First-principles data

DFT-r2SCAN gives CsRbSeO3 (P-3m1) a Bader partial charge averaged over Cs sites of 0.86 e, a Bader partial charge averaged over Rb sites of 0.88 e, a Bader partial charge averaged over Se sites of 1.92 e and a Bader partial charge averaged over O sites of -1.22 e.
DFT-r2SCAN predicts that LaYPd4In2 (P-6m2) has a Bader partial charge averaged over La sites of 1.54 e, a Bader partial charge averaged over Y sites of 1.76 e, a Bader partial charge averaged over Pd sites of -0.95 e and a Bader partial charge averaged over In sites of 0.25 e.